Calculated properties

1. α-gallium oxide: DFT-r2SCAN computed E_g 3.5 eV [experiment: band gap 5.1 eV (α, corundum)]
2. Ta3MoNi2B4 [#25]: DFT-r2SCAN computed E_g 0.0 eV
3. Co3Ni [#51]: DFT-r2SCAN computed E_g 0.0 eV
4. Zn3SiO4(O2) [#20]: TASK computed E_g 3.2 eV
5. LiC6 [#191]: DFT-r2SCAN computed E_g 0.0 eV [experiment: band gap 0 eV (a metal, no gap)]
6. ZrMoAl6 [#123]: DFT-PBEsol computed E_g 0.0 eV
7. CuZn2GaO4 [Pmn21]: DFT-HSE06 computed E_g 1.2 eV
8. Tl2Cd5Te3F6 [#119]: DFT-HSE06 computed E_g 2.2 eV